Computed values

Within r2SCAN on r2SCAN+rVV10 geometries, a free-standing (100) film of 6 cation layers cut from polar orthorhombic (Pca21) HfO2 (polar axis c, 1×2 cell, bare, doped with 1 Y for Hf and 1 interstitial H per 51 Å² cell, dopants in the outermost cation layer) (remark: not checked against measurements; the doped film is only metastable) is found to have a ΔE_sol for host + bixbyite Y2O3 + H2O → doped host + monoclinic HfO2 of -1.484 eV per Y and a dopant-induced shift in the vacuum-level step ΔE_vac (dopant side minus far side) of -1.34 eV.